Task: estimate the RPBE result for Ni segregated at the Σ5 (310)[001] symmetric tilt grain boundary in fcc Ag (1 solute atom per 1.07 nm²) (remark: only its sign in r2SCAN was checked against measurements).
Answer: Rice-Wang change in the work of separation per solute atom (negative if embrittling) (solute at its most stable site on either fracture surface) 0.21 eV

Q: What does RPBE give for the N atom at the [12̄10]-axis symmetric tilt grain boundary on the (202̄1) plane of hcp Ru (1 solute atom per 0.72 nm²) (remark: only its sign in r2SCAN was checked against measurements)?
A: The Rice-Wang change in the work of separation per solute atom (negative if embrittling) (solute left where the cleavage finds it) is -1.61 eV.